With r2SCAN, we obtain for the 7 In atoms in In-Ga-Zn oxide (amorphous, 1:3:6 metal atomic ratio) (defect-free, quenched sample 7) (remark: not checked against measurements; a learned potential made the glass) a standard deviation of the initial-state In 1s core-level shift across atoms of 0.25 eV, a most negative deviation of the initial-state indium 1s binding energy from its mean of -0.39 eV and a maximum initial-state In 1s CLS (site BE minus the atoms' mean BE) of 0.32 eV.
With r2SCAN, we obtain for the 36 In atoms in amorphous In-Ga oxide (In:Ga = 1:1) (defect-free, quenched sample 5) (remark: not checked against measurements; a learned potential made the glass) a standard deviation of the initial-state In 1s core-level shift across atoms of 0.31 eV, a most negative deviation of the initial-state indium 1s binding energy from its mean of -0.80 eV and a maximum initial-state In 1s CLS (site BE minus the atoms' mean BE) of 0.65 eV.